1. W$_2$ZrN$_4$ (space group Pbcn): HSE calculated band gap 1.24 eV
2. Ba$_2$Ge$_2$Te$_5$ (space group Pna2$_1$): Boltzmann equation in r2SCAN+rVV10 relative coherence contribution to the lattice thermal conductivity at 300 K (BTE, r2SCAN) 16.76 %, ratio of largest to smallest principal lattice thermal conductivity at 300 K from the phonon Boltzmann equation at the r²SCAN level 1.15, smallest principal value of the lattice thermal conductivity tensor at 300 K from the Boltzmann transport equation with r²SCAN 0.78 W/mK, average relative linewidth ⟨Γ/ω⟩ at 300 K from the r2SCAN phonon Boltzmann equation 1.55 %, BTE-calculated mean phonon thermal conductivity κ$_{ph}$ at 300 K using the r²SCAN functional 0.82 W/mK, average lattice thermal conductivity at 300 K for a grain size of 20 nm (r2SCAN+rVV10) 0.440 W/mK
3. Be$_2$BPN$_4$ (space group Pmn2$_1$): HSE net magnetic moment μ 0.00 μB/atom
4. HgMg$_2$Te$_3$ (space group Fdd2), temperature: 900, bands: hse06, carriers: holes, doping: 19: AMSET without the carriers' screening of phonons (r2SCAN's bands fitted to HSE06's, with spin-orbit coupling) μ$_h$ (AMSET, 900 K) 5 cm² V⁻¹ s⁻¹, second-best-axis μ$_p$ at 900 K computed with AMSET 5 cm² V⁻¹ s⁻¹, Fröhlich scattering fraction for holes in the impurity-free crystal at 900 K 96 %, Fröhlich scattering rate for holes in the pristine material at 900 K 346.6 per ps, hole drift mobility μ computed using AMSET at a carrier density of 10¹⁹ cm⁻³ and 900 K 5 cm² V⁻¹ s⁻¹, AMSET-predicted p-type electrical conductivity at a carrier density of 10¹⁹ cm⁻³ and T = 900 K 8 S/cm
5. HgS2 (space group C2/c), (100) surface: r²SCAN ionization energy 5.48 eV
6. BeTi$_2$B$_3$ (space group P6/mmm): r²SCAN theoretical density 4.18 g/cm³, formation energy ΔE$_{cp}$ relative to the most competing phases 41 meV per atom, cohesive energy (E$_{coh}$) 6.15 eV/atom, DOS(E$_F$) 0.23 per eV per atom
7. ordered OsTe$_{0.75}$Se$_{1.25}$ (space group R3): a learned potential, at 300 K with vibrations, on a structure that the potential relaxed and DFT didn't finite-temperature volume V at 300 K (MLIP, vibrations included) 19.15 Å³/atom
8. Co$_{20}$VTa$_2$B$_6$ (space group Fm$\bar{3}$m), double counting: fixed, bands: r2scan, kelvin: 600: r2SCAN+DMFT at 600 K with a fixed double counting change in resistivity ρ on lowering the assumed scattering rate from Γ to Γ/10 42 %, κ$_{el}$ (DMFT, PM phase, T = 600 K) 13.3 W/mK
9. AlZn$_2$Ti (space group P4/mmm): r²SCAN theoretical density 5.79 g/cm³, formation energy ΔE$_{cp}$ relative to the most competing phases -13 meV per atom, cohesive energy (E$_{coh}$) 3.16 eV/atom, DOS(E$_F$) 0.35 per eV per atom
10. Lu$_3$O$_4$F(11$\bar{2}$) (space group C2/c): r²SCAN (remark: perhaps lowered by a distortion) γ$_{surf}$ 0.80 J m-2
11. CaSnN2 (space group I-42d): r2SCAN+rVV10 theoretical density 5.00 g/cm³, cohesive energy (E$_{coh}$) 4.43 eV/atom
12. GeOsS (space group Pmn2$_1$): r²SCAN clamped-ion permittivity ε$_∞$ computed with the r2SCAN functional 16.58
13. Fe4O5 (space group P21): r2SCAN+U G 58 GPa, Young's modulus (Y) 156 GPa
14. GaSi$_4$As (space group P2$_1$2$_1$2$_1$): r2SCANh cell volume per atom 21.6 Å³/atom
15. SnPd$_3$O$_8$ (space group P2/m), temperature: 300: Boltzmann equation in r2SCAN BTE-calculated mean phonon thermal conductivity κ$_{ph}$ at 300 K using the r²SCAN functional 50.92 W/mK, mean relative phonon linewidth at 300 K (r2SCAN) 0.4 %, relative coherence contribution to the lattice thermal conductivity at 300 K (BTE, r2SCAN) 1.53 %
16. CuO (space group P2$_1$/c): r2SCAN+U calculated minimum direct energy gap 1.58 eV